Computed values

1. hexagonal ferrous selenide (space group P6_3/mmc): PET-OMat-S (machine-learned potential) (remark: without LO-TO splitting) highest Γ-point phonon frequency 175 1/cm